Q: What does harmonic transition-state theory on RPBE//rev-vdW-DF2 give for the reaction HCOOH* → HCO* + OH* on Rh(111) precovered with 1.9 (EtCp) per nm² (1.57 nm² cell)?
A: The common logarithm of the rate constant of the back reaction in s⁻¹ per site, at 300 °C and unit coverages is 11.4.

Task: estimate the harmonic transition-state theory on optB88-vdW//rev-vdW-DF2 result for the reaction Pt(Cp)* + O* → Pt(cyclo[CCHCHCHCH])* + OH* on Pt(111) (remark: the same calculation in rev-vdW-DF2 missed its lab check on barriers; an adsorbate's ring lies on the surface, and has nearly left its metal).
Answer: common logarithm of the rate constant of the back reaction in s⁻¹ per site, at 300 °C and unit coverages 6.0

Q: What does harmonic transition-state theory on r2SCAN+rVV10//rev-vdW-DF2 give for the dissociation of SiH3N(C(CH3)(NCH(CH3)2))(CH(CH3)2)* into SiH2N(C(CH3)(NCH(CH3)2))(CH(CH3)2)* and H* on the Co(0001) surface (remark: the same calculation in rev-vdW-DF2 missed its lab check on barriers; the path may rise further; it probably has a faster way to split; only an estimate, as no saddle converged; further bonds break past the saddle)?
A: The common logarithm of the rate constant of the back reaction in s⁻¹ per site, at 300 °C and unit coverages is -9.3 and the reactive sticking coefficient at 300 °C (log10) is -0.9.

Q: What does harmonic transition-state theory on r2SCAN+rVV10//rev-vdW-DF2 give for the reaction Ru(cymene)(tmm)* + O* → Ru(cyclo[C(C(CH3)2)CHCHC(CH3)CHCH])(tmm)* + OH* on Ru(0001) (cymene: p-cymene, tmm: trimethylenemethane) (remark: the same calculation in rev-vdW-DF2 missed its lab check on barriers; an adsorbate's ring lies on the surface, and has nearly left its metal; only an estimate, as no saddle converged)?
A: The common logarithm of the rate constant of the back reaction in s⁻¹ per site, at 300 °C and unit coverages is -22.2.

Q: What does harmonic transition-state theory on optB88-vdW//rev-vdW-DF2 give for the surface reaction AlI3(ads) + NiCl2(ads) → AlClI3(ads) + NiCl(ads) on Al-terminated NiAl(100) (remark: the same calculation in rev-vdW-DF2 missed its lab check on barriers; an adsorbate has partly split; close to its periodic image, so may depend on the cell's size; further bonds break past the saddle)?
A: The common logarithm of the rate constant of the back reaction in s⁻¹ per site, at 300 °C and unit coverages is 5.9.

Task: estimate the harmonic transition-state theory on r2SCAN+rVV10//rev-vdW-DF2 result for the conversion of adsorbed N2H4 to 2 NH2 adsorbates on acac/Ir(111) at a surface ligand density of 3.1 nm⁻² (1.61 nm² cell, acac: acetylacetonate) (remark: the same calculation in rev-vdW-DF2 missed its lab check on clean surfaces' barriers; the layer rearranges into a lower form than its reference; the layer has a lower arrangement that the search missed; the search may have missed a lower arrangement of the layer).
Answer: common logarithm of the rate constant of the back reaction in s⁻¹ per site, at 300 °C and unit coverages 8.4

Q: What does harmonic transition-state theory on r2SCAN+rVV10//rev-vdW-DF2 give for O elimination from adsorbed CH3C(O)CHC(CH2)O to adsorbed CH3C(O)CHCCH2 on Si-terminated IrSi(011) (lattice axes b < a < c) carrying 15.3 preadsorbed Si/nm² (surface cell area 1.57 nm²) (remark: the same calculation in rev-vdW-DF2 missed its lab check on clean surfaces' barriers; the surface itself rearranges; the barrier may be too high, as the path starts above the reactants' lowest state; the layer is metastable)?
A: The common logarithm of the rate constant of the back reaction in s⁻¹ per site, at 300 °C and unit coverages is -6.2.

Task: estimate the harmonic transition-state theory on optB88-vdW//rev-vdW-DF2 result for the reaction Ni(iPr-amd)2* → Ni(iPr-amd)* + iPr-amd* on Ni/Si-terminated NiSi(010) (axes b < a < c) (iPr-amd: N,N'-diisopropylacetamidinate) (remark: the same calculation in rev-vdW-DF2 missed its lab check on barriers).
Answer: common logarithm of the rate constant of the back reaction in s⁻¹ per site, at 300 °C and unit coverages -13.3 and reactive sticking coefficient at 300 °C (log10) 0.0

Q: What does harmonic transition-state theory on optB88-vdW//rev-vdW-DF2 give for the decomposition of adsorbed SiBrI3 to adsorbed SiI3 and adsorbed Br on the silicon-terminated (10-11) face of hexagonal MoSi2 (remark: the same calculation in rev-vdW-DF2 missed its lab check on barriers; the surface itself rearranges; an adsorbate has partly split)?
A: The common logarithm of the rate constant of the back reaction in s⁻¹ per site, at 300 °C and unit coverages is -5.7.

Q: What does harmonic transition-state theory on rev-vdW-DF2 give for the reaction Ni(tmeda)(C2H5)Cl* + H* → Ni(tmeda)Cl* + C2H6* on Al-terminated Ni2Al3(10-11) (tmeda: tetramethylethylenediamine) (remark: this method missed its lab check on barriers)?
A: The common logarithm of the rate constant of the back reaction in s⁻¹ per site, at 300 °C and unit coverages is -10.2.

Q: What does harmonic transition-state theory on rev-vdW-DF2 give for the reaction CH3OH* → CH3O* + H* on Mo(321) precovered with 2.7 CH2CHCH2 per nm² (1.11 nm² cell) (remark: this method missed its lab check on clean surfaces' barriers; the layer rearranges into a higher form than its reference, and a lower one may exist)?
A: The common logarithm of the rate constant of the back reaction in s⁻¹ per site, at 300 °C and unit coverages is -3.5.

Task: estimate the harmonic transition-state theory on r2SCAN+rVV10//rev-vdW-DF2 result for the elementary step Al(CH3)3(ads) + ZrI4(ads) → Al(CH3)3I(ads) + ZrI3(ads) on Al-terminated D0_23 ZrAl3(110) (remark: the same calculation in rev-vdW-DF2 missed its lab check on barriers; an adsorbate has partly split; close to its periodic image, so may depend on the cell's size; the path's real top is probably higher; only an estimate, as no saddle converged).
Answer: common logarithm of the rate constant of the back reaction in s⁻¹ per site, at 300 °C and unit coverages 1.2

Q: What does harmonic transition-state theory on r2SCAN+rVV10//rev-vdW-DF2 give for the reaction SiH2Cl2* → SiH2Cl* + Cl* on Si-terminated MnP-type RhSi(011) (axes b < a < c) precovered with 8.8 Cl per nm² (surface cell area 1.58 nm²) (remark: the same calculation in rev-vdW-DF2 missed its lab check on clean surfaces' barriers; the layer rearranges into a higher form than its reference, and a lower one may exist; an adsorbed state may be short-lived)?
A: The common logarithm of the rate constant of the back reaction in s⁻¹ per site, at 300 °C and unit coverages is -3.2.

Q: What does harmonic transition-state theory on RPBE//rev-vdW-DF2 give for Ta(CH3)(NH3)Cl2* + CH3* formation from Ta(CH3)2(NH3)Cl2* on the (10-11) plane of ε-TaN with a terminating N layer?
A: The common logarithm of the rate constant of the back reaction in s⁻¹ per site, at 300 °C and unit coverages is 0.2.

Task: estimate the harmonic transition-state theory on RPBE//rev-vdW-DF2 result for the surface reaction Si(CH3)2(CHCH2)* → Si(CH3)(CHCH2)* + CH3* on θ-phase CuAl2(101) (Al/Cu termination) (remark: the surface itself rearranges).
Answer: common logarithm of the rate constant of the back reaction in s⁻¹ per site, at 300 °C and unit coverages 7.3

Task: estimate the harmonic transition-state theory on optB88-vdW//rev-vdW-DF2 result for the reaction Hf(NH3)CpCl* → Hf(NH3)(Cp)* + Cl* on Hf/N-terminated HfN(100) (remark: the same calculation in rev-vdW-DF2 missed its lab check on barriers; a lower minimum than the products' lies just after the saddle).
Answer: common logarithm of the rate constant of the back reaction in s⁻¹ per site, at 300 °C and unit coverages 10.1